Computed values

## BaTiO3 [P4mm], (110) surface, tetragonal perovskite structure, 16.8 Å slab, a cut that shares one atomic plane's atoms between the two sides, with O outermost on both sides, reconstructed in a cell of 6.96 × 6.96 Å at 107°
DFT (r2SCAN) results
remark: in r2SCAN the structure is unstable, or nearly so, even before it's strained; may depend on the slab's thickness; may be a surface state
depth of the highest filled level below the vacuum level: 6.23 eV